With HSE06 hybrid DFT, we obtain for 8H-silicon carbide a computed bandgap of 2.68 eV. Experimentally, it has a band gap of 2.86 eV (8H, indirect, exciton gap). Calculations on hexagonal BiCuO$_{2}$ (space group P6$_{3}$/mmc) (on the lattice of YCuO2) with HSE06 hybrid DFT yield a computed bandgap of 1.36 eV. With DFT (PBEsol), we obtain for InGaB2As4 (space group Amm2) a computed bandgap of 0.00 eV. Calculations on cubic Hf$_{3}$ZrN (space group Pm$\bar{3}$m) with SCAN yield a computed bandgap of 0.00 eV.